DFT results

With DFT-PBE, we obtain for a (001) slab of AgO (I4_1/a) (t_film = 11.5 Å) an electron affinity of 5.54 eV.

Calculations on a neutral tellurium monovacancy (V(Te)) (next to 3 Sb) in a sheet of ordered BiSbSe1.5Te1.5 (periodic cell with 20 atoms) with HSE06@PBE (remark: doubtful) yield an electron affinity of 4.56 eV.

With PBE+D3(BJ), we obtain for a (10-10) slab of wurtzite AlN (P6_3mc) (t_film = 16.1 Å) an electron affinity of 2.78 eV. Measurements on AlN (wurtzite, P63mc) find an electron affinity of 1.9 eV (298 K).

Calculations on an atomically thin sheet of MoS2 with DFT-PBE yield an electron affinity of 4.25 eV.

Calculations on a (100) slab of ordered Sr0.5Ca0.5TiO3 (I-42m) (t_film = 5.4 Å) with DFT-PBEsol yield an electron affinity of 2.38 eV.

With DFT-PBEsol, we obtain for a (001) slab of rutile HfO2 (t_film = 9.6 Å) an electron affinity of 2.07 eV. Experiment gives HfO2 (phase not stated) an electron affinity of 2.5 eV.

Calculations on an atomically thin sheet of MgBr2 with DFT-PBEsol yield an electron affinity of 2.22 eV.

With PBE+D3(BJ), we obtain for a (110) slab of thortveitite-type Mg2As2O7 (t_film = 10.3 Å) (remark: doubtful: the cells may differ in a second way, such as a distortion that only some of them made, so their differences needn't come from the stated change) an electron affinity of 4.66 eV.

With DFT-PBE, we obtain for a (100) slab of ordered GaP0.5Sb0.5 (Pmn2_1) (t_film = 4.1 Å) an electron affinity of 3.73 eV.

Calculations on an atomically thin sheet of ordered SnSe0.25S1.75 with DFT (LDA) (remark: doubtful) yield an electron affinity of 5.40 eV.

Calculations on an atomically thin sheet of In10AlGaTe12 with HSE06@PBE (remark: doubtful) yield an electron affinity of 3.66 eV.

Calculations on a (010) slab of GeSi4C (Cm) (t_film = 5.4 Å) with DFT-PBE yield an electron affinity of 4.94 eV.

With DFT-PBEsol, we obtain for the (110) surface of LiZnN (F-43m) (10.3 Å film) an electron affinity of 3.11 eV.

With DFT-PBE, we obtain for a (11-20) slab of GeSi2 (P3m1) (3.9 Å layer with hydrogen surface passivation) an electron affinity of 2.90 eV.

With DFT (LDA), we obtain for an atomically thin sheet of HfSSe (P3m1) (3 layers thick) (remark: doubtful) an electron affinity of 5.33 eV.

Calculations on the (100) surface of rutile SnO2 (P42/mnm) (12.1 Å film) with MS2 yield an electron affinity of 6.63 eV. In the lab, SnO2 (P42/mnm) shows an electron affinity of 4.3 eV.

Calculations on a (11-20) slab of ordered Hg0.5Zn0.5Se0.5Te0.5 (R3m) (t_film = 8.8 Å) with PBE+D3(BJ) yield an electron affinity of 4.25 eV.

Calculations on a sheet of AlPN2 with DFT-PBE yield an electron affinity of 4.39 eV.

Calculations on a (001) slab of PbCl2-type BaCl2 (t_film = 9.4 Å) with PBE0@PBE yield an electron affinity of 0.99 eV.

With DFT-PBEsol, we obtain for a (001) slab of B1 ZnO (t_film = 6.4 Å) an electron affinity of 4.43 eV. Experimentally, ZnO (P63mc) has an electron affinity of 4.35 eV (approximate).

Calculations on an atomically thin sheet of SnSe2 with PBE+D3(BJ) yield an electron affinity of 5.28 eV.

Calculations on an atomically thin sheet of ordered In0.5Ga0.5Se (P6_3mc) (3 layers thick) with DFT (LDA) (remark: doubtful) yield an electron affinity of 5.29 eV.

Calculations on a (11-20) slab of ordered Cd0.25Zn0.75O (P3m1) (t_film = 5.0 Å) with PBEsol+D3 yield an electron affinity of 4.24 eV.

Calculations on a sheet of In3GaSe4 (Pm) (2 layers) with PBE+D3(BJ) (remark: doubtful) yield an electron affinity of 4.66 eV.

Calculations on an atomically thin sheet of ordered Cd0.25Hg0.25Zn0.5Cl2 with PBE+D4+U yield an electron affinity of 4.86 eV.

With DFT-r2SCAN, we obtain for the (100) surface of stishovite (SiO2) (P42/mnm) (10.6 Å film) an electron affinity of 3.38 eV. Experiment gives SiO2 (amorphous) an electron affinity of 0.9 eV (298 K).

With HSE06@PBE, we obtain for a (010) slab of Na2CdCl4 (Pbam) (t_film = 5.9 Å) an electron affinity of 2.62 eV.

Calculations on a (11-20) slab of InScO3 (R3c) (t_film = 10.9 Å) with DFT-PBE yield an electron affinity of 4.57 eV.

Calculations on a (100) slab of Si2CN4 (Aea2) (t_film = 8.3 Å) with optB88-vdW yield an electron affinity of 3.09 eV.

With DFT-PBEsol, we obtain for a (010) slab of Ge2NPO (Cc) (t_film = 6.2 Å) an electron affinity of 4.38 eV.

Calculations on a sheet of Sb2SeTe2 with DFT-PBEsol (remark: doubtful) yield an electron affinity of 4.47 eV.

With optB88-vdW, we obtain for an atomically thin sheet of ordered AlSe0.5S0.5 (R3m) (1-layer-thick film) (remark: doubtful) an electron affinity of 4.11 eV.